With r2SCAN, we obtain for a substrate-free layer, 1.06 nm thick, parallel to the (110) plane of cubic AuAl2 (purple plague) (Fm-3m, no. 225) (number of atomic layers N = 5) (remark: not checked against measurements) an E − E_bulk per atom at 0 K of 0.285 eV per atom and an excess energy normalized by the nominal surface area at 0 K of 1.35 J/m^2.

With r2SCAN+rVV10, we obtain for the band of the antisymmetric Si-N stretch of N bonded to Hf and two Si (one mode per cell) at the reacting site before the step N-H* + N-Hf(NH2)3* → (N)2Hf(NH2)2* + NH3 (earlier: HfCl4 binds at N-H and loses Cl as HCl, then NH3 replaces the grafted group's Cl with NH2, releasing HCl (three times)) on NH2/NH-terminated β-Si3N4(0001) (6.0 NH2 nm⁻², 6.0 NH nm⁻²) (slab model with a cell area of 1.5 nm²) (remark: such values missed their lab check in r2SCAN+rVV10) a harmonic vibrational wavenumber ν̃ of 1053 cm-1 and a harmonic wavenumber ν̃ of the deuterated analogue (D instead of H) of 1052 cm-1.

With HSE06, we obtain for the point defect Pd_Ga in β-gallium oxide (octahedrally coordinated Ga site, q = +1) a separation between the palladium atom and each of its 4 nearest oxygen atoms of 1.98 Å, a k_stretch(Pd–O) for the 4 nearest O atoms of 11.7 eV/Å², a Pd–O distance (5th to 6th nearest O atoms) of 2.01 Å and a k_stretch(Pd–O) for the 5th–6th nearest O of 9.1 eV/Å².

With PBEsol ΔSCF on r2SCAN+rVV10 geometries, we obtain for a surface Cu atom (bonded to H and O; 1.1 Å below the adsorbate-free surface's top heavy atom; one of 3 alike) beside reacted trisilylamine (split into H8NSi3 (on Cu and O) and H (on Cu)) on bare Cu2O(111) (coverage 0.81 per nm²) (remark: its lab check passed, but had no case like this; another termination may be more stable; the surface is metastable, as it has a lower form; its calibration, in a metal, may not carry over; other products may be lower; less sure for a transition metal in a compound) a Cu 2p3/2 core ionization energy (relative to the vacuum level of the surface with no adsorbate, calibrated using one experimental peak) of 938.00 eV.

With a mean-field microkinetic model on rev-vdW-DF2 (worse than guessing on published processes), we obtain for TiSi2 deposited by thermal ALD (TiF4 pulse, then SiH2Cl2 pulse) on Si/Ti-terminated C54-TiSi2(131) (axes a < b < c) (doses: 10 Pa for 2 s then 100 Pa for 10 s, with 5 s purges) (remark: this model missed its lab check; some by-products' volatility is assumed; whether it grows is reversed if a metal atom can join or leave the film with one halogen; saturation is unsure, as dense layers rebuild the surface; no growth of TiSi2; that may be false, as this functional puts deposition too far uphill) a net growth per cycle (GPC) of Si at 100 °C of 0.00 atoms/nm², a net growth per cycle (GPC) of Ti at 100 °C of 0.00 atoms/nm², a net growth per cycle (GPC) of Si at 200 °C of 0.00 atoms/nm², a net growth per cycle (GPC) of Ti at 200 °C of 0.00 atoms/nm², a net growth per cycle (GPC) of Si at 400 °C of 0.066 atoms/nm² and a net growth per cycle (GPC) of Ti at 400 °C of 0.033 atoms/nm².

With ωB97X-D3(BJ), we obtain for gaseous NbF5(NCMe)⁻ (doublet, in loosely held pieces, anion of: (acetonitrile)pentafluoroniobium) a zero-point energy correction of 1.522 eV.

With LAK ΔSCF on r2SCAN geometries, we obtain for a metal with a share of the trapped electrons at an O vacancy holding one H (charge -1; with two electrons trapped on metals) in amorphous InGaZnO_x (In/Ga/Zn molar ratio 1/1/2) (remark: not checked against measurements; a learned potential made the glass; without the cell's charged background, about 0.2 eV higher per unit of positive charge; some sites may ionize in a larger cell; some sites include a lasting rearrangement of the glass; most sites are probably less stable than at charge +1) an In 3d XPS binding-energy shift from the element's average in the defect-free film (mean over the 7 sites 3-fold coordinated by O) of -0.23 eV and an In 3d XPS binding-energy shift from the element's average in the defect-free film (mean over the 12 sites 4-fold coordinated by O) of -0.48 eV.

With one-shot HSE06 on r2SCAN+rVV10 orbitals and geometries, we obtain for a freestanding (001)-oriented tetragonal ZrO2 (P42/nmc) thin film with a thickness of 6 cation layers (indices for (a, b, c) = (3.6, 3.6, 5.2) Å, 4 H2O(ads) per 26 Å² on each side) (remark: the same calculation in r2SCAN+rVV10 missed its lab check; the bare film is only metastable; it may have no barrier to the lower form; only metastable) a reaction energy per H2O taken up by the bare film (negative if exothermic) of -0.704 eV.

Calculations on RuF5* dissociation into RuF4* and F* on Al-terminated RuAl(100) with 22.3 preadsorbed Ru atoms per nm² (periodic surface cell of 1.07 square nanometres) with RPBE//rev-vdW-DF2 (remark: the layer has a lower arrangement that the search missed; counts from the reactant's rearranged layer; the layer is metastable; further bonds break past the saddle) yield an ETS − E(gas-phase reactant) of -3.31 eV and a change in apparent activation energy relative to the clean surface, both measured from the gas phase of 3.90 eV.

With HISS, we obtain for a normal Si–Si bond with one extra Cl near the interface of Si(001) with nitrided SiO2 (1.2 angstroms inside the silicon from interface 1) (remark: one site in one model; shallow levels aren't counted) a charge state of lowest formation energy with EF at the silicon valence band edge of 1 e and a thermodynamically stable charge state for EF at the Si CBM of -1 e.

With r2SCAN on r2SCAN+rVV10 geometries, we obtain for a surface O atom (bonded to Zn, and to Sn of the adsorbate; accepting an H bond from O; 0.5 Å above the adsorbate-free surface's top heavy atom) beside the adsorbed product of the step O-Sn(NMe2)3* + H2O → O-Sn(NMe2)2(OH)* + HNMe2 (earlier: Sn(NMe2)4 binds at O-H and loses NMe2 as HNMe2) on hydroxylated w-ZnO(0001) with a bridging OH coverage of 5.6 nm⁻² (adsorption density 0.92 nm⁻²) (remark: the slab has an unscreened polarization field; the product may have lower forms) a Bader charge on O in the ground state of -1.23 e and a Q_Bader of O (final state, incl. core-hole charge) of -0.76 e.

Calculations on dissolved K in Ta4N5 (I4/m) (rich limits set by the pure elements or spontaneous vacancies, ignoring other compounds) with r2SCAN (remark: not checked against measurements) yield a Q_int (equilibrium, Ta-rich, from the most stable site) of 5.33 eV and a Q_int (equilibrium, N-rich, from the most stable site) of 6.37 eV.

Calculations on the point defect B_i in rhombohedral ZnInGaO4 (indium gallium zinc oxide) (R3m, no. 160) (ordered cell, defect charge +3) with PBEsol yield a d(B–O) to the closest O atom of 1.38 Å, a radial force constant of the shortest B–O pair of 25.0 eV/Å², a distance from B to each of its 2nd to 3rd closest O neighbors of 1.41 Å, a bond-stretching force constant between boron and each of its 2nd to 3rd closest oxygen atoms of 19.1 eV/Å², a separation between the boron atom and each of its 2 nearest zinc atoms of 2.41 Å and a k_stretch(B–Zn) for the 2 nearest Zn atoms of 4.7 eV/Å².

Calculations on interstitial B diffusion in hexagonal AlTi2N (P63/mmc, no. 194) (at the energy maximum along the (001) in-plane migration path, 3 Al and 2 Ti around B) with r2SCAN yield a lower vibrational energy ħω of B perpendicular to the migration path (host atoms fixed) of 60 meV and a ħω of B (stiffer of two modes perpendicular to the path, fixed host) of 85 meV.

With HSE06, we obtain for the (La_Hf + Si_Hf) complex in tetragonal HfSiO4 (hafnium silicate) (I41/amd, no. 141) (charge -2, spin 1/2, about C1 symmetry, nucleus: Hf with 8 O at 2.00 to 2.36 Å, 3.94 Å from the atom with the most spin) a site spin magnetisation (Voronoi-cell integration) of 0.002 electrons and a d-projected spin magnetization within the atom's PAW sphere of 0.002 electrons.

Calculations on the band of the symmetric C-H stretch of CH3 bonded to Si (3 modes per cell) at the reacting site after the step SiMe3(NMe2) → SiMe3* + NMe2* on bare Al(111) surface (slab model with a cell area of 1.1 nm²) with r2SCAN+rVV10 (remark: not checked against measurements; the product may have lower forms) yield an IR band intensity per simulation cell (electric field along the surface normal) of 14 km/mol.

Calculations on the point defect N_O in ordered Hf0.5Zr0.5O2 (Pc, no. 7) (on the O sublattice with 1 Hf and 2 Zr neighbours, average bond length 2.11 Å, total magnetization 0 μB for q = +3 and 1 μB for q = +2, in a metastable structure at q = +2) with HISS (remark: it has rearranged away from the named sites) yield a mass-weighted displacement ΔQ between charge states +3 and +2 of 5.28 amu^½ Å and a largest single-atom relaxation between charge states +3 and +2 of 0.65 Å.

Calculations on the reactant complex of the gas-phase abstraction Ir(MeCp)(chd) + O → Ir(cyclo[CH2CHCHCHCHCH])(MeCp) + OH (triplet; chd: 1,3-cyclohexadiene) with PW6B95-D3(BJ)//ωB97X-D3(BJ) (remark: not checked against measurements) yield a ΔH(298 K) relative to separated reactants of -177.2 kJ/mol.

With r2SCAN+rVV10, we obtain for Ge(100)-(2×1), with one H on each dimer atom, after adsorbing 0.8 HCl per nm² (1.28 nm² cell) (remark: a rebuilt layer, which a real surface needn't reach; from a provisional projection) a mean ICOHP per H-Ge bond, added H with 1 Ge neighbors of -5.95 eV and a mean H-Ge bond order (ICOBI) for added H bonded to 1 Ge of 0.94.

Calculations on the band of the antisymmetric Si-O stretch of O bonded to two Si (one mode per cell) at the reacting site before the step Si-O-H* + HfCl4 → Si-O-HfCl3* + HCl (earlier: SiCl4 binds at O-H and loses Cl as HCl, then H2O replaces the grafted group's Cl with OH, releasing HCl (three times)) on α-cristobalite SiO2(101) slab bearing 4.9 single silanols (≡Si-OH) per square nanometer of surface (slab model with a cell area of 1.6 nm²) with PBEsol (remark: not checked against measurements) yield an IR band intensity per simulation cell (electric field along the surface normal) of 340 km/mol.

With rev-vdW-DF2, we obtain for O atom transfer from adsorbed CO2 to the Al-terminated Ni2Al3(10-11) surface, leaving CO* (remark: not checked against measurements) a reaction energy at infinite separation of the adsorbed species of -0.93 eV.

With PBE0-D3(BJ) on r2SCAN+rVV10 geometries, we obtain for the reaction Al-N + H2S → Al-SH + H-N of one molecule with one Al-N bond in amorphous AlN (at one 1.84 Å bond picked for a low transition state, with the attacked Al bonded to 4 N, and the leaving N to 4 Al at angles of 87°, 119° and 125° to the bond) (remark: a learned potential made the glass) a calculated zone-center band gap of the bare supercell before adding the molecule of 4.21 eV and a calculated zone-center band gap of the supercell with the intact molecule next to the reaction site of 4.33 eV.

With rev-vdW-DF2, we obtain for Hf in place of one Si atom 3.4 Å below the Si/Ti-terminated TiSi(210) surface (axes b < c < a) a signed vertical distance of Hf above the clean slab's top atoms of -3.11 Å, a deviation of the hafnium atom from the regular lattice position of 0.37 Å, a closest hafnium–titanium contact distance of 2.59 Å, a closest hafnium–silicon contact distance of 2.60 Å, a net Bader charge of Hf of 0.22 e and a largest atomic displacement in the host lattice of 0.41 Å.

With r2SCAN, we obtain for Mn on Ga's site next to interstitial Be in wurtzite GaN (P63mc) (charge +2, Cs symmetry, local vibrational mode: the 6th highest of 7, in a phonon gap) (remark: its lab check passed, but had no case like this) an ω_harm of 465 cm-1.